ordered Sn₀.₅Si₀.₅O₂(100) surface in Pmn2₁, 7.4 Å thin film / HSE06@PBE / valence band maximum below the vacuum level: 7.85 eV
ordered ZnS₀.₆Te₀.₄(100) surface in C2, 13.4 Å thin film / r2SCAN / valence band maximum below the vacuum level: 5.67 eV
BN in Fmm2, 2D sheet, 4L / optB88-vdW / valence band maximum below the vacuum level: 5.94 eV
MgHfN₂(110) surface in I4̄2d, 3.4 Å thin film / HSE06@PBE / valence band maximum below the vacuum level: 4.75 eV
In₂GaAs₂Sb(010) surface in Imm2, 12.9 Å thin film / HSE06+D3(BJ) / valence band maximum below the vacuum level: 4.92 eV
ordered ScSbSe₂Te₀.₂₅S₀.₇₅, 2D sheet / PBEsol (remark: doubtful) / valence band maximum below the vacuum level: 4.98 eV
ordered InSe₀.₅S₀.₅ in P3m1, 2D sheet, 3L / PBE+D3(BJ) (remark: doubtful) / valence band maximum below the vacuum level: 5.82 eV
ordered GaP₀.₅Sb₀.₅(112̄0) surface in R3m, 6.2 Å thin film / PBE / valence band maximum below the vacuum level: 4.91 eV
Mo₃S₄Se₂, substitutional Cl impurity at the S site (site 3 of 4) in a sheet, 1 of 12 replaced / r²SCAN+D3(BJ) (remark: doubtful) / valence band maximum below the vacuum level: 4.45 eV
zinc-blende BSb(110) surface, 3.7 Å thin film / PBEsol / valence band maximum below the vacuum level: 4.84 eV
Al₂GeSiO₇(010) surface in Cm, 7.9 Å thin film / PBE / valence band maximum below the vacuum level: 7.31 eV
tetragonal BiOBr, 2D sheet, 1-layer / rVV10 / valence band maximum below the vacuum level: 7.43 eV [experimental value: BiOBr (P4/nmm): ionisation energy = 5.94 eV (as-prepared powder, UPS)]
In2AlNSb2 in P3m1, (11-20) surface, 6.2 Å film / PBEsol / valence band maximum below the vacuum level: 4.78 eV
HfO₂(100) surface in P4₂/nmc, 9.0 Å thin film / vdW-DF-cx / valence band maximum below the vacuum level: 5.00 eV
MgCdZnO₃(112̄0) surface in P3m1, 6.3 Å thin film / r2SCAN / valence band maximum below the vacuum level: 5.32 eV
ordered AlP₀.₂As₀.₆Sb₀.₂(112̄0) surface in R3m, 4.0 Å thin film / LDA / valence band maximum below the vacuum level: 5.65 eV
ordered ZnSe₀.₅Te₀.₅(100) surface in Pmn2₁, 6.2 Å thin film / PBE / valence band maximum below the vacuum level: 5.52 eV
Y₂SSe₂(112̄0) surface in P6̄m2, 4.4 Å thin film / PBE / valence band maximum below the vacuum level: 4.92 eV
6H-ZnS(101̄0) surface, 7.8 Å thin film / HSE06@PBE / valence band maximum below the vacuum level: 5.87 eV [experimental value: ZnS (phase not stated): ionisation energy = 7.5 eV (photothreshold)]
ordered Mg₀.₈Zn₀.₂O(001) surface in Immm, 15.1 Å thin film / PBE / valence band maximum below the vacuum level: 4.63 eV
wurtzite InN(112̄0) surface in P6₃mc, 7.1 Å thin film / HSE06 / valence band maximum below the vacuum level: 5.91 eV
In₂GaPAs₂(010) surface in Cm, 6.2 Å thin film / RPBE / valence band maximum below the vacuum level: 4.95 eV
β-Ge3N4 in P63/m, (0001) surface, 4.7 Å film / PBE+D3 / valence band maximum below the vacuum level: 5.94 eV
wurtzite ZnTe(112̄0) surface, 4.4 Å thin film / HSE06 / valence band maximum below the vacuum level: 6.17 eV [experimental value: ZnTe (cubic): ionisation energy = 5.76 eV (298 K, photoelectric threshold)]
SnSb₂Te₄, 2D sheet / PBEsol / valence band maximum below the vacuum level: 4.88 eV
B₆N₃AsP₂(101̄0) surface in P31m, 8.7 Å thin film / PBE / valence band maximum below the vacuum level: 4.44 eV
MgCd₂Se₃(101̄0) surface in P6₃mc, 11.3 Å thin film / revPBE / valence band maximum below the vacuum level: 5.78 eV
Ge₆As₅P, 2D sheet / r2SCAN (remark: doubtful) / valence band maximum below the vacuum level: 5.52 eV
2H-WSSe, 2D sheet, 2L / HSE06 (remark: doubtful) / valence band maximum below the vacuum level: 6.10 eV
ordered W₀.₇₅Mo₀.₂₅S₁.₅Se₀.₅ in Cm, 2D sheet, 2L / PBE+D3(BJ) (remark: doubtful) / valence band maximum below the vacuum level: 5.48 eV
AlNbN₂Br₂ in Pm, 2D sheet, 1-layer / PBE+D3(BJ) / valence band maximum below the vacuum level: 5.50 eV
ilmenite-type NiTiO₃(0001) surface, 4.5 Å thin film / r2SCAN (remark: not the ground state) / valence band maximum below the vacuum level: 2.32 eV